First-principles data

Crystal, Case, Functional, Remark, Final-state term of ΔE_B(Hf 4f) relative to the same atom in the defect-free model [eV]
m-phase HfO2(001) on an amorphous SiO2 layer, Hf atom (bonded to 6 O at 2.02 to 2.24 Å; 2.1 Å from the defect's centre; 4.0 Å into the monoclinic HfO2 from the interface) at an O vacancy (charge -1; spin moment 1 μB; 2.5 Å into the monoclinic HfO2 from the interface) in a stack, PBEsol ΔSCF on HSE06 geometries, "atoms' shifts narrowly missed their lab check; one small model of the interface; includes a move of the unpaired electrons, which photoemission may not show; the frozen core made Hf's shifts 21% too large in test molecules", -0.64